Calculated properties

compound	symmetry	functional	result
Na<sub>3</sub>H<sub>2</sub>At	I4/mmm	DFT (r2SCAN)	nearest-neighbour Na–H distance 2.31 Å; nearest-neighbour Na–At distance 3.24 Å
ordered ZnGe<sub>0.5</sub>Si<sub>0.5</sub>P<sub>2</sub>	I-4	r2SCAN shifted to the HSE06 gap	long-wavelength refractive index 3.09; optical dielectric constant 9.52; n at 589 nm 3.44; optical anisotropy Δn in the long-wavelength limit 0.021; optical anisotropy Δn (589 nm) 0.049; energy at which direct absorption first reaches 1 per micrometre 2.65 eV